Computed values

Calculations on CH3CH2O adsorbed on CO-precovered Ir(111) with 7.8 CO per nm² (1.03 nm² cell) with rev-vdW-DF2 yield a shortest bond from adsorbate O to surface Ir of 1.99 Å, a longest C-H bond length within the adsorbate of 1.13 Å, a C-C bond length within the adsorbate of 1.52 Å and a C-O bond length within the adsorbate of 1.40 Å.